First-principles data

Compound  Symmetry  Theory  Remark  Magnetization M [μ_B/atom]
hexagonal N4Si2W  P-6m2, #187  r²SCANh  -  0.00
LaNi9Ge2  I41/amd  r2SCAN  -  0.00
orthorhombic Eu3GaO  Imma, #74  r2SCAN  -  0.00
PdGa  P213  r2SCAN  -  0.00
KNi2B2  Cmcm  r2SCAN  -  0.00
orthorhombic strontium tantalum oxynitride  P212121, #19  HSE06+D3  -  0.00
hexagonal Ca3O8Rb4W  P63/mmc, #194  r²SCAN+rVV10  -  0.00
orthorhombic BaCNNb  Cmce, #64  r2SCAN  -  0.00
La8O8NS2F  P2/m  r2SCAN  -  0.00
orthorhombic Ge3Nd2Ni  Imm2, #44  r2SCAN  4f moments left out  0.00
orthorhombic Li3Mg2NbO6  Fddd, #70  HSE06  -  0.00
monoclinic B4Mo2NbTa  Pm, #6  PBEsol  -  0.00
tetragonal zinc germanate  I-42d, #122  HSEsol  -  0.00
Mg2ZnO3  P4/mmm  HSE06  -  0.00
trigonal La5O12Y3  P3m1, #156  HSE06  -  0.00
triclinic Ca3La3O12Os2  P1, #1  r2SCAN  -  0.00
trigonal Al2Ge2Sr  P-3m1, #164  r2SCAN  -  0.00
TiNi12Si3  Im-3m  r2SCAN  -  0.00
orthorhombic CaCdHf2O6  Pmc21, #26  r2SCAN  -  0.00
trigonal Ni3O16Th9  P-3m1, #164  r2SCAN  -  0.00
tetragonal CaO9V4  P4/n, #85  r²SCAN+U  the magnetic order is undecided  0.00
triclinic zirconium dibromide  P-1, #2  r²SCAN+rVV10  -  0.00
tetragonal CdHfMgO4  P4122, #91  r²SCAN+rVV10  -  0.00
orthorhombic thallous sulfide  Cmce, #64  r²SCAN+rVV10  -  0.00
rhombohedral Ca5Ga7Ni6Rh6  R-3m, #166  r2SCAN  -  0.00
monoclinic AuCu2O12V3  C2/c, #15  r²SCAN+U  -  0.00
RbSc3Ru2Sn  I4/mmm  r2SCAN  -  0.00
orthorhombic Ge2La3Si  Cmcm, #63  r2SCAN  the magnetic order is undecided  0.04
MgWN2  R-3m  r²SCAN+rVV10  -  0.00
orthorhombic IrLiMgO16Pt2Ru3  Imm2, #44  r2SCAN  -  0.00
hexagonal CuO2Tm  P63/mmc, #194  HSE06  4f moments left out  0.00
orthorhombic CSiTa3  Cmcm, #63  r2SCAN  -  0.00